r2SCAN-D4//ωB97X-D3(BJ) gives the gas-phase ion-pair formation e⁻ + MoO2(acac) → MoO(acac)⁺ + O⁻ + e⁻ (acac: acetylacetonato) (remark: not checked against measurements) a reaction threshold energy from thermochemistry at 0 K of 11.70 eV.

r2SCAN+rVV10 predicts that the reaction O(surface) + F2(g) → 2 F(surface) + 1/2 O2(g) on (111)-oriented bixbyite In2O3 with 10.1 oxygen atoms per nm² of its clean surface exchanged for fluorine at 2 F per O (simulation cell with a 1.78 nm² cross-section parallel to the surface) (remark: not checked against measurements; a rebuilt layer, which a real surface needn't reach) has an average reaction energy from zero to this coverage of -4.70 eV.